DFT results

Task: estimate the r²SCAN result for monoclinic RhPt<sub>5</sub> (C2/m, monoclinic) (ε_[100] = +1.2%, uniaxial) (remark: without LO-TO splitting).
Answer: highest zone-center phonon 204 cm-1

Q: What does GGA-PBEsol give for tetragonal Ag<sub>5</sub>Cu (P4/mmm, tetragonal) (remark: without LO-TO splitting)?
A: The highest zone-center phonon is 199 cm-1.

Task: estimate the LDA result for tetragonal LaMg<sub>2</sub>Cu<sub>2</sub> (I4/mmm, tetragonal) (remark: without LO-TO splitting).
Answer: highest zone-center phonon 317 cm-1

Task: estimate the GGA-PBEsol result for trigonal Pb<sub>2</sub>SnSSe<sub>2</sub> (P-3m1, trigonal) (+1% isotropic strain within the (10-10) plane) (remark: without LO-TO splitting).
Answer: highest zone-center phonon 201 cm-1